{"compound": "oxidative addition Mo(CH2CHCHCH2)2(g) + SiH2Cl2(g) → Mo(CH2CHCHCH2)2(SiH2Cl)Cl(g)", "method": "ωB97X-D3(BJ)", "q_Hirshfeld(Mo) in the product [e]": 0.48}